* monoclinic Al₄GeO₈ (C2/m): r²SCAN wavenumber of the lowest-lying optical phonon at the Brillouin zone centre (negative if imaginary) 173.9 1/cm, average electronic part of the relative permittivity 3.028, n_∞ (orientational average) 1.740
* trigonal Mn₂EuP₂ (P3̄m1): PET-OMat-S (machine-learned potential) (remark: without LO-TO splitting) highest optical phonon frequency at Γ 364 1/cm
* rhombohedral CdNi₂Ba (R3̄m): HSE (remark: without LO-TO splitting) highest optical phonon frequency at Γ 210 1/cm
* rhombohedral AlBP₂ (R3m), 4.5 GPa: N12-SX calculated minimum direct band gap 2.647 eV
* CdSiF6 (R-3): r2SCAN+D3(BJ)-ATM volume 12 Å³ per atom
* Ta3Nb5Pt2 (Amm2): HSE bulk modulus 206 GPa
* trigonal Cr₂O (P3̄m1): r2SCAN+SOC (remark: not the ground state; doubtful) calculated E_gap 0.0 eV
* Si3Ge2Sn (I-4m2): OFR2 volume 23 Å³ per atom
* trigonal Ni₂LaMgSb₂ (P3̄m1): HSE elastic stiffness constant C33 133.7 GPa, elastic stiffness constant C44 42.19 GPa, ν_VRH 0.298, polycrystalline P-wave velocity 4.570 km s⁻¹, transverse elastic wave velocity in the polycrystal 2.452 km s⁻¹, θ_D from elastic constants 300.2 K
* tetragonal GaInAl₂ (P4/mmm): r2SCAN+rVV10 volume 19 Å³ per atom
* BaSrAu2Si4P6 (Pm): MS0 volume 23 Å³ per atom
* orthorhombic InBiSb₂S₆ (Imm2): PET-OMAD-S (machine-learned potential) (remark: without LO-TO splitting) highest optical phonon frequency at Γ 283 1/cm